Simulation summary

Formula & Case & Method & Remark & Al 2p3/2 core-level shift with respect to the substrate line [eV] \\
\hline
bare α-Al2O3(0001) & surface Al atom (bonded to 5 O; 1.4 Å below the adsorbate-free surface's top heavy atom) beside reacted Ta(NMe2)5 (split into C8H24N4Ta (on Al and O) and C2H6N (on Al)), coverage 0.73 per nm² & HSE06 ΔSCF on r²SCAN+rVV10 geometries & its lab check passed, but had no case like this; other products may be lower & -0.05 \\